Simulation summary

rutile (101) TiO2/ZrO2 SL, 1 and 1 cation planes in turn, stress-free, space group Pc, the ideal rutile cell's axes by LDA (remark: the same calculation in PBEsol on the r2SCAN+rVV10 structure missed its lab check) -> ion-clamped dielectric constant in the a direction 5.81, ε^∞_bb 5.97, optical-frequency dielectric constant for E ∥ c 6.70
(Al + F)-doped rutile TiO2 (8-f.u. cell, 2 Ti replaced with Al, 2 O replaced with F), lowest arrangement found, stress-free, space group Cm, the ideal rutile cell's axes a ≤ b by PBEsol (remark: the same calculation in PBEsol on the r2SCAN+rVV10 structure missed its lab check) -> ion-clamped dielectric constant in the a direction 5.32, ε^∞_bb 5.32, optical-frequency dielectric constant for E ∥ c 6.50
perovskite SrTiO3/LaAlO3 (110) superlattice, 2 and 2 cation planes in turn, stress-free, space group P2/m, pseudocubic axes a ≤ b by LDA (remark: the same calculation in PBEsol on the r2SCAN+rVV10 structure missed its lab check) -> ion-clamped dielectric constant in the a direction 5.34, ε^∞_bb 5.42, optical-frequency dielectric constant for E ∥ c 5.41
TiO2 (rutile), (100) film strained 25% of the way to the lattice of MoO2, space group Pnnm, the ideal rutile cell's axes by LDA (remark: the same calculation in PBEsol on the r2SCAN+rVV10 structure missed its lab check) -> ion-clamped dielectric constant in the a direction 7.27, ε^∞_bb 7.38, optical-frequency dielectric constant for E ∥ c 8.86
12-formula-unit anatase TiO2 cell containing 1 Sr_Ti and 1 oxygen vacancy (V_O), lowest arrangement found, stress-free, space group P1, the ideal anatase cell's axes a ≤ b by PBEsol on r²SCAN+rVV10 geometries (remark: this method missed its lab check; the anatase cell is partly reconstructed) -> ion-clamped dielectric constant in the a direction 5.89, ε^∞_bb 6.21, optical-frequency dielectric constant for E ∥ c 5.61
perovskite SrTiO3/BaTiO3 (110) superlattice, 1 and 3 cation planes in turn, stress-free, space group Pm, pseudocubic axes a ≤ b by PBEsol (remark: the same calculation in PBEsol on the r2SCAN+rVV10 structure missed its lab check) -> ion-clamped dielectric constant in the a direction 6.04, ε^∞_bb 6.04, optical-frequency dielectric constant for E ∥ c 6.12
Sc/Sb co-substituted rutile TiO2 (1 Sc and 1 Sb per 8 f.u., each replacing one Ti), lowest arrangement found, stress-free, space group C2/m, the ideal rutile cell's axes a ≤ b by PBEsol on r²SCAN+rVV10 geometries (remark: this method missed its lab check) -> ion-clamped dielectric constant in the a direction 6.32, ε^∞_bb 6.32, optical-frequency dielectric constant for E ∥ c 7.22
anatase TiO2 with 1 Si for Ti in 8 formula units, (001) film at +2% biaxial strain, space group P-42m, the ideal anatase cell's axes a ≤ b by LDA (remark: the same calculation in PBEsol on the r2SCAN+rVV10 structure missed its lab check) -> ion-clamped dielectric constant in the a direction 6.46, ε^∞_bb 6.46, optical-frequency dielectric constant for E ∥ c 6.14
perovskite YAlO3, stress-free, space group Pnma, pseudocubic axes a ≤ b ≤ c by PBEsol on r²SCAN+rVV10 geometries (remark: this method missed its lab check) -> ion-clamped dielectric constant in the a direction 4.11, ε^∞_bb 4.22, optical-frequency dielectric constant for E ∥ c 4.22
TiO2 (rutile), (110) film clamped to the lattice of IrO2, space group Cmm2, the ideal rutile cell's axes a ≤ b by PBEsol on r²SCAN+rVV10 geometries (remark: this method missed its lab check) -> ion-clamped dielectric constant in the a direction 7.39, ε^∞_bb 7.39, optical-frequency dielectric constant for E ∥ c 7.43
perovskite PbTiO3, (001) film at -3% biaxial strain, space group P4mm, pseudocubic axes a ≤ b by LDA (remark: the same calculation in PBEsol on the r2SCAN+rVV10 structure missed its lab check; functionals give different forms of the perovskite cell) -> ion-clamped dielectric constant in the a direction 7.40, ε^∞_bb 7.40, optical-frequency dielectric constant for E ∥ c 6.78
perovskite SrTiO3/SrHfO3 (111) superlattice, 1 and 1 cation planes in turn, stress-free, space group P21/c, pseudocubic axes a ≤ b ≤ c by PBEsol on r²SCAN+rVV10 geometries (remark: this method missed its lab check) -> ion-clamped dielectric constant in the a direction 5.22, ε^∞_bb 5.25, optical-frequency dielectric constant for E ∥ c 5.25
perovskite CaHfO3, stress-free, space group Pnma, pseudocubic axes a ≤ b ≤ c by LDA (remark: the same calculation in PBEsol on the r2SCAN+rVV10 structure missed its lab check) -> ion-clamped dielectric constant in the a direction 4.42, ε^∞_bb 4.50, optical-frequency dielectric constant for E ∥ c 4.50
anatase TiO2 co-doped with 1 Y on Ti and 1 F on O sites per 16 formula units, lowest arrangement found, stress-free, space group Pm, the ideal anatase cell's axes a ≤ b by PBEsol (remark: the same calculation in PBEsol on the r2SCAN+rVV10 structure missed its lab check) -> ion-clamped dielectric constant in the a direction 6.29, ε^∞_bb 6.47, optical-frequency dielectric constant for E ∥ c 5.93
BaSnO3 in its perovskite form, (111) film at -2% biaxial strain, space group C2/c, pseudocubic axes a ≤ b ≤ c by LDA (remark: the same calculation in PBEsol on the r2SCAN+rVV10 structure missed its lab check; its symmetry isn't settled) -> ion-clamped dielectric constant in the a direction 4.68, ε^∞_bb 4.68, optical-frequency dielectric constant for E ∥ c 4.67
perovskite CaTiO3 with 6 Ti replaced by Zr in a supercell of 8 formula units, one quasi-random cell, stress-free, space group P21, pseudocubic axes a ≤ b ≤ c by PBEsol on r²SCAN+rVV10 geometries (remark: this method missed its lab check) -> ion-clamped dielectric constant in the a direction 4.99, ε^∞_bb 4.96, optical-frequency dielectric constant for E ∥ c 4.80